DFT results

DFT-PBEsol predicts that the (210) surface of rock-salt SnP (Fm-3m) has a work function Φ of 4.44 eV.
DFT-r2SCAN predicts that the (40-41) surface of ZrNb6 (R-3) has a work function Φ of 3.93 eV.
DFT-r2SCAN gives Ag₂NdGe₂(112) surface (I4/mmm) a work function Φ of 4.21 eV.
DFT-r2SCAN gives the (112) surface plane of tetragonal Ti$_3$TaO$_8$ (P-4m2) a work function Φ of 4.35 eV.
DFT-r2SCAN gives the (100) surface plane of cubic GdCo$_2$ (Fd-3m) a work function Φ of 3.04 eV.
DFT-r2SCAN predicts that the (103) surface of Ni3CdZn2Al12 (I41/amd) (no spin) has a work function Φ of 4.21 eV.
DFT-r2SCAN gives the (103) surface plane of tetragonal MnCo$_3$ (P4/mmm) a work function Φ of 4.34 eV.
DFT-r2SCAN gives the (115) surface of Pt5BeSi2 (P4/nmm) a work function Φ of 5.32 eV.